According to SevenNet-l3i5 (machine-learned potential), Ga2Ni2ScSr (space group P-3m1, #164) (on the lattice of SrScPt2Ga2) (remark: doubtful: a control may not isolate what it is meant to, or may not be quite as described) has a G_Hill of 13.38 GPa, an E_VRH of 35.82 GPa, an elastic stiffness c11 of 66.80 GPa, an elastic stiffness c12 of 31.12 GPa, an elastic stiffness c13 of 21.50 GPa and an elastic stiffness c33 of 55.24 GPa.
At the SevenNet-0 (machine-learned potential) level, NiZn7 (space group Fm-3m, #225) shows a G_Hill of 9.31 GPa, an E_VRH of 27.08 GPa, an elastic stiffness c11 of 117.6 GPa, an elastic stiffness c12 of 90.71 GPa, an elastic stiffness c44 of 7.24 GPa and a Poisson's ratio (Voigt–Reuss–Hill average) of 0.455.
According to MACE-MPA-0 (machine-learned potential), AgCrTi2 (space group P4/mmm, #123) (remark: doubtful: it relaxed to a cell whose proportions differ from the given one's by over 8%) has a G_Hill of 37.92 GPa, an E_VRH of 102.0 GPa, an elastic stiffness c11 of 177.9 GPa, an elastic stiffness c12 of 45.32 GPa, an elastic stiffness c13 of 94.65 GPa and an elastic stiffness c33 of 165.1 GPa.
According to PET-OMat-S (machine-learned potential), CoInSn (space group F-43m, #216) has a G_Hill of 34.79 GPa, an E_VRH of 92.26 GPa, an elastic stiffness c11 of 140.0 GPa, an elastic stiffness c12 of 62.69 GPa, an elastic stiffness c44 of 32.42 GPa and a Poisson's ratio (Voigt–Reuss–Hill average) of 0.326.
At the MACE-MPA-0 (machine-learned potential) level, Cr4MoTaTi2 (space group Pmmm, #47) shows a G_Hill of 62.73 GPa, an E_VRH of 169.6 GPa, a Poisson's ratio (Voigt–Reuss–Hill average) of 0.352, a longitudinal sound velocity v_l (polycrystalline) of 5.677 km s⁻¹, a transverse sound velocity v_t of the polycrystalline aggregate of 2.716 km s⁻¹ and a Debye temperature (elastic) of 375.7 K.
According to SevenNet-l3i5 (machine-learned potential), IrMn8 (space group I4/mmm, #139) (remark: not the ground state) has a G_Hill of 92.30 GPa, an E_VRH of 253.5 GPa, an elastic stiffness c11 of 486.2 GPa, an elastic stiffness c12 of 196.1 GPa, an elastic stiffness c13 of 301.1 GPa and an elastic stiffness c33 of 446.5 GPa.
At the MACE-MPA-0 (machine-learned potential) level, C3Y2Zr (space group P-3m1, #164) shows a G_Hill of 79.66 GPa, an E_VRH of 200.2 GPa, an elastic stiffness c11 of 244.2 GPa, an elastic stiffness c12 of 87.58 GPa, an elastic stiffness c13 of 81.56 GPa and an elastic stiffness c33 of 244.9 GPa.
According to SevenNet-0 (machine-learned potential), Mo3Nb2W4 (space group P-3m1, #164) has a G_Hill of 38.97 GPa, an E_VRH of 111.5 GPa, an elastic stiffness c11 of 320.8 GPa, an elastic stiffness c12 of 247.8 GPa, an elastic stiffness c13 of 233.3 GPa and an elastic stiffness c33 of 322.5 GPa.
According to PET-OMat-S (machine-learned potential), As3CuGe2 (space group Imm2, #44) has a G_Hill of 28.31 GPa, an E_VRH of 73.63 GPa, a Poisson's ratio (Voigt–Reuss–Hill average) of 0.300, a longitudinal sound velocity v_l (polycrystalline) of 4.355 km s⁻¹, a transverse sound velocity v_t of the polycrystalline aggregate of 2.326 km s⁻¹ and a Debye temperature (elastic) of 272.3 K.
According to SevenNet-l3i5 (machine-learned potential), Au2GeSrTe4 (space group I222, #23) (remark: doubtful: it relaxed to a cell whose proportions differ from the given one's by over 8%) has a G_Hill of 5.04 GPa, an E_VRH of 14.01 GPa, a Poisson's ratio (Voigt–Reuss–Hill average) of 0.389, a longitudinal sound velocity v_l (polycrystalline) of 2.022 km s⁻¹, a transverse sound velocity v_t of the polycrystalline aggregate of 0.863 km s⁻¹ and a Debye temperature (elastic) of 90.87 K.
According to DFT-PBEsol, AlAs2In4P3 (space group I-4m2, #119) (on the lattice of In4AlP3Sb2) has a G_Hill of 30.33 GPa, an E_VRH of 72.93 GPa, an elastic stiffness c11 of 86.15 GPa, an elastic stiffness c12 of 10.28 GPa, an elastic stiffness c13 of 26.58 GPa and an elastic stiffness c33 of 68.49 GPa.
At the PET-MAD-S 1.6 (machine-learned potential) level, chalcopyrite copper indium telluride shows a G_Hill of 18.71 GPa, an E_VRH of 49.54 GPa, an elastic stiffness c11 of 61.02 GPa, an elastic stiffness c12 of 39.43 GPa, an elastic stiffness c13 of 40.29 GPa and an elastic stiffness c33 of 60.70 GPa. Measurements on CuInTe2 (I-42d) find a Young's modulus of 64 GPa (chalcopyrite, ultrasound).
According to MACE-MPA-0 (machine-learned potential), Mg5Ti2 (space group R-3m, #166) has a G_Hill of 16.99 GPa, an E_VRH of 45.99 GPa, an elastic stiffness c11 of 90.71 GPa, an elastic stiffness c12 of 47.80 GPa, an elastic stiffness c13 of 24.80 GPa and an elastic stiffness c33 of 95.80 GPa.
At the SevenNet-l3i5 (machine-learned potential) level, Au4Cu3 (space group Immm, #71) shows a G_Hill of 27.47 GPa, an E_VRH of 77.09 GPa, a Poisson's ratio (Voigt–Reuss–Hill average) of 0.403, a longitudinal sound velocity v_l (polycrystalline) of 3.362 km s⁻¹, a transverse sound velocity v_t of the polycrystalline aggregate of 1.355 km s⁻¹ and a Debye temperature (elastic) of 183.2 K.
According to MACE-MPA-0 (machine-learned potential), L12 HfPt3 (space group Pm-3m) has a G_Hill of 108.3 GPa, an E_VRH of 284.3 GPa, an elastic stiffness c11 of 372.8 GPa, an elastic stiffness c12 of 193.2 GPa, an elastic stiffness c44 of 122.8 GPa and a Poisson's ratio (Voigt–Reuss–Hill average) of 0.313.
According to PET-OMat-S (machine-learned potential), AsCrIr5 (space group P4/mmm, #123) has a G_Hill of 124.2 GPa, an E_VRH of 317.4 GPa, an elastic stiffness c11 of 438.0 GPa, an elastic stiffness c12 of 186.7 GPa, an elastic stiffness c13 of 176.7 GPa and an elastic stiffness c33 of 261.6 GPa.
At the SevenNet-0 (machine-learned potential) level, CsCu2H3O10S2 (space group C2/m, #12) shows a G_Hill of 12.38 GPa, an E_VRH of 30.83 GPa, a Poisson's ratio (Voigt–Reuss–Hill average) of 0.245, a longitudinal sound velocity v_l (polycrystalline) of 3.332 km s⁻¹, a transverse sound velocity v_t of the polycrystalline aggregate of 1.937 km s⁻¹ and a Debye temperature (elastic) of 267.9 K.
At the MACE-MPA-0 (machine-learned potential) level, Cu2Ge5SiSr2 (space group Amm2, #38) shows a G_Hill of 19.97 GPa, an E_VRH of 53.46 GPa, a Poisson's ratio (Voigt–Reuss–Hill average) of 0.339, a longitudinal sound velocity v_l (polycrystalline) of 3.797 km s⁻¹, a transverse sound velocity v_t of the polycrystalline aggregate of 1.876 km s⁻¹ and a Debye temperature (elastic) of 229.8 K.
According to SevenNet-0 (machine-learned potential), Co2Ge3Hf3Mo (space group Amm2, #38) has a G_Hill of 39.02 GPa, an E_VRH of 108.6 GPa, a Poisson's ratio (Voigt–Reuss–Hill average) of 0.392, a longitudinal sound velocity v_l (polycrystalline) of 4.423 km s⁻¹, a transverse sound velocity v_t of the polycrystalline aggregate of 1.868 km s⁻¹ and a Debye temperature (elastic) of 249.8 K.
According to PET-OMat-S (machine-learned potential), NiOsSc2 (space group P4/mmm, #123) has a G_Hill of 55.64 GPa, an E_VRH of 145.3 GPa, an elastic stiffness c11 of 221.4 GPa, an elastic stiffness c12 of 77.72 GPa, an elastic stiffness c13 of 83.56 GPa and an elastic stiffness c33 of 191.6 GPa.
According to DFT-PBEsol, H6MgSr2 (space group P-3m1, #164) has a G_Hill of 40.77 GPa, an E_VRH of 95.55 GPa, an elastic stiffness c11 of 101.8 GPa, an elastic stiffness c12 of 15.48 GPa and an elastic stiffness c13 of 26.10 GPa.
According to MACE-MPA-0 (machine-learned potential), AlCuRu2 (space group P2/m, #10) has a G_Hill of 74.52 GPa, an E_VRH of 199.0 GPa, a Poisson's ratio (Voigt–Reuss–Hill average) of 0.335, a longitudinal sound velocity v_l (polycrystalline) of 5.800 km s⁻¹, a transverse sound velocity v_t of the polycrystalline aggregate of 2.886 km s⁻¹ and a Debye temperature (elastic) of 404.1 K.
At the MACE-MPA-0 (machine-learned potential) level, Ta5V4W (space group P4/mmm, #123) shows a G_Hill of 49.49 GPa, an E_VRH of 136.9 GPa, an elastic stiffness c11 of 304.6 GPa, an elastic stiffness c12 of 140.2 GPa, an elastic stiffness c13 of 143.2 GPa and an elastic stiffness c33 of 294.5 GPa.
According to SevenNet-0 (machine-learned potential), C7Hf3Si4 (space group R3m, #160) has a G_Hill of 60.78 GPa, an E_VRH of 164.9 GPa, an elastic stiffness c11 of 313.2 GPa, an elastic stiffness c12 of 143.2 GPa, an elastic stiffness c13 of 118.8 GPa and an elastic stiffness c33 of 337.4 GPa.
At the SevenNet-l3i5 (machine-learned potential) level, CuF6La (space group R-3, #148) (remark: doubtful: it relaxed to a cell whose proportions differ from the given one's by over 8%) shows a G_Hill of 16.83 GPa, an E_VRH of 32.75 GPa, an elastic stiffness c11 of 28.61 GPa, an elastic stiffness c12 of -11.48 GPa, an elastic stiffness c13 of 8.98 GPa and an elastic stiffness c33 of 39.16 GPa.
At the rVV10 level, BaSbSe2F (space group P21/c) shows a G_Hill of 8.61 GPa, an E_VRH of 23.41 GPa and a Poisson's ratio (Voigt–Reuss–Hill average) of 0.360.
At the GAM level, AgK5O2Pd (space group P4/mmm, #123) shows a G_Hill of 11.04 GPa, an E_VRH of 27.84 GPa, an elastic stiffness c11 of 38.84 GPa, an elastic stiffness c12 of 6.21 GPa and an elastic stiffness c13 of 8.33 GPa.
According to SevenNet-l3i5 (machine-learned potential), Ac2ClNO (space group P3m1, #156) has a G_Hill of 13.47 GPa, an E_VRH of 36.07 GPa, an elastic stiffness c11 of 101.9 GPa, an elastic stiffness c12 of 55.86 GPa, an elastic stiffness c13 of 13.63 GPa and an elastic stiffness c33 of 34.61 GPa.
According to SevenNet-l3i5 (machine-learned potential), Cu3TiZr2 (space group P4/mmm, #123) has a G_Hill of 29.89 GPa, an E_VRH of 82.88 GPa, an elastic stiffness c11 of 140.8 GPa, an elastic stiffness c12 of 116.5 GPa, an elastic stiffness c13 of 109.7 GPa and an elastic stiffness c33 of 139.8 GPa.
At the rVV10 level, α-oxygen (O) (started as C2/c) shows a G_Hill of 1.88 GPa, an E_VRH of 5.05 GPa, a maximum spin magnetic moment on a single atom of 0.644 μ_B, a total-energy difference E − E_C2/m of -0.01 meV/atom and a Poisson's ratio (Voigt–Reuss–Hill average) of 0.344.
At the PET-OMat-S (machine-learned potential) level, PtSc3 (space group Cmcm, #63) shows a G_Hill of 18.00 GPa, an E_VRH of 49.79 GPa, a Poisson's ratio (Voigt–Reuss–Hill average) of 0.383, a longitudinal sound velocity v_l (polycrystalline) of 3.896 km s⁻¹, a transverse sound velocity v_t of the polycrystalline aggregate of 1.695 km s⁻¹ and a Debye temperature (elastic) of 203.8 K.
At the SevenNet-l3i5+D3(BJ) (machine-learned potential) level, CeI2O (space group R3m, #160) shows a G_Hill of 12.25 GPa, an E_VRH of 33.09 GPa, an elastic stiffness c11 of 109.6 GPa, an elastic stiffness c12 of 62.17 GPa, an elastic stiffness c13 of 11.62 GPa and an elastic stiffness c33 of 31.36 GPa.